CuPt2Rh (P4/mmm)
functional: DFT (r2SCAN)
nearest neighbours (Pt–Pt): 2.71 Å
nearest neighbours (Rh–Cu): 2.71 Å

BaO6SbTa (P-31c), Mössbauer hyperfine parameters of 121Sb
functional: DFT (r2SCAN)
isomer shift against InSb (Sb): 7.98 mm/s
quadrupole coupling (Sb): -0.05 mm/s
field gradient Vzz (Sb): 0.113 ×10²¹ V/m²
field gradient's asymmetry (Sb): 0.00

KCuPO4·H2O (P21/c)
functional: DFT (r2SCAN)
elastic constant (C46): -4.9 GPa

CsCaMnCl6 (C2)
functional: r2SCAN+U+rVV10
effective density of valence states at 300 K: 6.4e+20 per cm³
distance to the next valence band of its spin: 0.54 eV
distance to the valence top of the other spin: 0.61 eV

La2Na3NpSe6 (C2/m)
functional: r2SCAN+rVV10
electrons per atom (filled shells, Se 4p): 4.8
band centre from the valence band top (filled shells, Se 4p): -2.35 eV

PSiV (C2/m)
functional: DFT (r2SCAN)
shear modulus: 179 GPa
Young's modulus: 403 GPa
Poisson ratio: 0.13
density: 4.97 g/cm³
hydrostatic bulk modulus: 179 GPa
universal anisotropy index: 0.07

Y3MgSc3S8 (R-3m)
functional: DFT (r2SCAN)
nearest neighbours (Mg–S): 2.61 Å
nearest neighbours (Sc–S): 2.62 Å
nearest neighbours (Y–S): 2.73 Å

Al6Ba2O11 (Pnnm)
functional: DFT (r2SCAN)
formation energy: -3.33 eV per atom

GaHgInSe4 (I-4)
functional: r2SCAN+rVV10
hole mass (in the ab plane): 0.71 m_e
hole mass (along c): 0.75 m_e

MnFeIrGa (F-43m)
functional: DFT (r2SCAN)
nearest neighbours (Fe–Ga): 2.58 Å
nearest neighbours (Mn–Fe): 2.58 Å
nearest neighbours (Mn–Ir): 2.58 Å

Al4RuSr (Pmma)
functional: DFT (r2SCAN)
interband ε2 (0.5 eV): 30
interband ε2 (0.75 eV): 23
interband ε2 (1 eV): 15
interband ε2 (1.25 eV): 13
interband ε2 (1.5 eV): 13
interband ε2 (2 eV): 17

CsBH4 (P42/nmc)
functional: DFT (r2SCAN)
nearest neighbours (B–H): 1.23 Å
nearest neighbours (Cs–H): 3.12 Å

KBiVBr6 (P-31c)
functional: r2SCAN+U+rVV10
formation energy: -1.20 eV per atom

VPdCu (P4/nmm)
functional: DFT (r2SCAN)
mean Bader charge (V): 0.64 e
mean Bader charge (Pd): -0.73 e
mean Bader charge (Cu): 0.08 e

Ca4Bi2Sb (I-42d)
functional: r2SCAN+rVV10
elastic constant (C11): 80.2 GPa
elastic constant (C12): 20.7 GPa
elastic constant (C13): 22.5 GPa
elastic constant (C33): 71.4 GPa
elastic constant (C44): 13.8 GPa
elastic constant (C66): 18.3 GPa

IrO4Rb3 (I4/mmm)
functional: DFT (r2SCAN)
net magnetic moment: 0.00 μB per atom

Al6Mn2Zr3 (Pmmn)
functional: DFT (r2SCAN)
electrons per atom (filled shells, Zr 4d): 3.2
band centre from the Fermi level (filled shells, Zr 4d): -1.82 eV
electrons per atom (filled shells, Mn 3d): 5.7
band centre from the Fermi level (filled shells, Mn 3d): -2.70 eV
electrons per atom (filled shells, Al 3p): 2.3
band centre from the Fermi level (filled shells, Al 3p): -3.04 eV

LaZrTe3 (C2/m)
functional: r2SCAN+rVV10
field gradient Vzz (La): 2.09 ×10²¹ V/m²
field gradient's asymmetry (La): 0.04
quadrupole coupling size (La): 10.4 MHz
highest NQR line (La): 2.23 MHz
field gradient Vzz (Zr): -4.93 ×10²¹ V/m²
field gradient's asymmetry (Zr): 0.33

MnRu3Ti4 (P4/mmm)
functional: DFT (r2SCAN)
nearest neighbours (Ti–Ru): 2.65 Å
nearest neighbours (Ti–Mn): 2.66 Å

CaF4RbTl (I4mm)
functional: DFT (r2SCAN)
mean electron effective mass: 0.75 electron masses

LaTe6Y (Amm2)
functional: r2SCAN+rVV10
plasma frequency: 5.87 eV
rms Fermi velocity: 14.5 ×10⁵ m/s
resistivity times mean free path: 21.2 ×10⁻¹⁶ Ω m²
lowest plasma frequency: 0.54 eV
highest plasma frequency: 7.26 eV
resistivity times mean free path along best axis: 13.9 ×10⁻¹⁶ Ω m²

CGa2NSc6 (Fm-3m)
functional: DFT (r2SCAN)
states at the Fermi level: 0.35 per eV per atom

BaNa2O7Ta2 (I4/mmm)
functional: DFT (r2SCAN)
hole mass (in the ab plane): 2.2 m_e
hole mass (along c): 18 m_e

AuFe2Pt (P4/mmm)
functional: DFT (r2SCAN)
electrons per atom (filled shells, Fe 3d): 6.6
band centre from the Fermi level (filled shells, Fe 3d): -3.12 eV
electrons per atom (filled shells, Pt 5d): 9.0
band centre from the Fermi level (filled shells, Pt 5d): -3.85 eV
electrons per atom (filled shells, Au 5d): 9.7
band centre from the Fermi level (filled shells, Au 5d): -5.23 eV

ZnAl2Te4 (I-4)
functional: r2SCAN+rVV10
computed least direct gap with spin-orbit coupling: 1.92 eV

CrMgO6Pa (C2)
functional: DFT (r2SCAN)
formation energy: -2.81 eV per atom

Mg12Sc3Zr (P4/mmm)
functional: DFT (r2SCAN)
plasma frequency: 3.76 eV
rms Fermi velocity: 4.44 ×10⁵ m/s
resistivity times mean free path: 17.2 ×10⁻¹⁶ Ω m²
lowest plasma frequency: 3.37 eV
highest plasma frequency: 4.43 eV
resistivity times mean free path along best axis: 14.0 ×10⁻¹⁶ Ω m²

Ga9La3Zn2 (Immm)
functional: DFT (r2SCAN)
absorption of a small sphere in water (400 to 700 nm): 11 μm²/μm³
absorption of a small sphere in water (700 to 1350 nm): 4.0 μm²/μm³

Ag5Cl8Cu (I-4)
functional: r2SCAN+U+rVV10
plasma frequency: 0.90 eV
rms Fermi velocity: 1.23 ×10⁵ m/s
resistivity times mean free path: 82.4 ×10⁻¹⁶ Ω m²
lowest plasma frequency: 0.76 eV
highest plasma frequency: 0.96 eV
resistivity times mean free path along best axis: 74.0 ×10⁻¹⁶ Ω m²

CuGa2Ir4Sc (P4/mmm)
functional: DFT (r2SCAN)
permittivity at 633 nm (ε1): 12
permittivity at 633 nm (ε2): 19

B2Ir3 (Fdd2)
functional: DFT (r2SCAN)
absorption of a small sphere in water (400 to 700 nm): 14 μm²/μm³
absorption of a small sphere in water (700 to 1350 nm): 4.7 μm²/μm³

BaBiMgO6Sr (F-43m)
functional: DFT (r2SCAN)
interband ε2 (3 eV): 0.81
interband ε2 (5 eV): 1.1